According to HSE06 + transition-state theory with a kT/h prefactor, near-interface regular oxygen atom, a-HfO$_{2}$ on a-InGaZnO$_{4}$ (5.7 Å into the amorphous HfO2 from interface 1, total charge +1, reaction: O-H → H on another O, sought towards the channel's middle) (remark: one path at one site in one model; an end point may not be fully relaxed; the path dips below its end; not checked against measurements) has a log10 k$_{r}$ (s⁻¹, ZPE-corrected, T = 125 °C) of 10.9 and a log10 k$_{r}$ (s⁻¹, ZPE-corrected, T = 400 °C) of 11.9.